First-principles data

Co3InN (Pm-3m)
functional: PBEsol
DOS at EF: 0.599 states/eV per atom
spin polarization near EF: -25.33 %
largest on-site spin moment: 0.877 Bohr magnetons

TiMoS4 (P-6m2), at 0.5 GPa
functional: rev-vdW-DF2
DOS at EF: 0.223 states/eV per atom

SiTi (Fm-3m), ε_biax = -1% in the (001) plane
functional: r2SCAN
DOS at EF: 0.211 states/eV per atom
mean magnitude of the group velocity on the Fermi surface: 3.418 10⁵ m/s
E_strain: 2.941 meV per atom
average in-plane stress (tensile positive): -2.938 GPa

AsNbSe4 (Cmmm)
functional: AM05
DOS at EF: 0.256 states/eV per atom